monoclinic BaCdGeS<sub>4</sub> (#11); TASK (remark: doubtful); electron effective mass 0.72 m_e
monoclinic MgGa<sub>2</sub>Se<sub>2</sub>S<sub>2</sub> (#5); DFT (r2SCAN); ΔE<sub>f</sub> -1.0 eV per atom
thortveitite-type In<sub>2</sub>Ge<sub>2</sub>O<sub>7</sub>, applied [001]–[010] shear of +3%; hybrid DFT (HSE06); electron effective mass 0.28 m_e
monoclinic Rb<sub>3</sub>RhClF<sub>5</sub> (#8); PET-MAD-S 1.6 (machine-learned potential); ΔE<sub>f</sub> -2.5 eV per atom
monoclinic HfTi<sub>2</sub>N<sub>3</sub> (#12), +0.5% equibiaxial strain in (010); SCAN; electronic DOS in a window of about ±0.4 eV centered on the Fermi energy 0.385 states/eV per atom
triclinic Sc<sub>4</sub>SiGe<sub>3</sub> (#2), P-1 chemical order, 25% hetero-pairs; DFT (r2SCAN); D<sub>calc</sub> 4.689 g/cm^3; average nearest-neighbor distance 2.655 Å; unit-cell edge length a 6.575 Å; unit cell dimension b 6.577 Å; c-axis lattice parameter 8.026 Å
LuLa5As6 (C2/m, no. 12); SevenNet-0 (machine-learned potential); bulk modulus 64 GPa
monoclinic AuSn<sub>4</sub>InSb<sub>4</sub> (#3), uniaxial [001] strain of -1.5%; DFT (PBEsol); V/N 26 Å³ per atom
monoclinic C<sub>6</sub>Cl<sub>6</sub> (#14); DFT (LDA); computed direct band gap 3.328 eV
rhombohedral CaLa<sub>2</sub>RhO<sub>6</sub> (#148), -2.25% equibiaxial strain in (0001); OFR2; computed VBM–CBM gap 0.0 eV
rhombohedral Ca<sub>2</sub>Ni<sub>3</sub>P (#166); DFT (PBEsol); D<sub>calc</sub> 5.423 g/cm^3; average nearest-neighbor distance 2.581 Å; unit-cell edge length a 5.100 Å; c-axis lattice parameter 11.71 Å; average Ni-site bond length (12 nearest neighbors) 2.713 Å
orthorhombic NbFeIrNi (#47), -4.5% equibiaxial strain in (001); TPSS; electronic DOS in a window of about ±0.2 eV centered on the Fermi energy 0.565 states/eV per atom; ⟨v<sub>F</sub>⟩ 4.047 10⁵ m/s; spin polarisation of the electronic states near the Fermi level -38.33 %; highest spin moment of any atom 1.650 Bohr magnetons
EuHCl (P4/nmm), +1% uniaxial strain along [110], other dimensions held; DFT (PBEsol); highest spin moment of any atom 6.637 Bohr magnetons; E(ε) − E(0) 0.395 meV/atom; uniaxial stress (+ tensile, − compressive) 0.978 GPa
monoclinic MnFeCo<sub>16</sub> (#12); hybrid DFT (HSE06) (remark: doubtful: it includes the strain energy of another functional's geometry); ΔE<sub>f</sub> -0.2 eV per atom
monoclinic C<sub>12</sub>F<sub>8</sub>N<sub>4</sub>O<sub>2</sub> (#12); HSE06+D3(BJ); computed VBM–CBM gap 2.3 eV
rhombohedral TiWS<sub>3</sub>Se (#160); rVV10 (remark: without LO-TO splitting); highest-frequency Γ mode without LO–TO splitting 385 cm^-1